Calculated properties

At the r2SCAN+rVV10 level, butanal adsorbed on Ru(0001), with a full layer of H in fcc hollows (non-dissociative adsorption, θ = 0.99 nm⁻²) (remark: at best metastable, as a reacted form is lower in r2SCAN+rVV10) shows a shortest nonbonded distance from adsorbate H to surface Ru of 3.00 Å.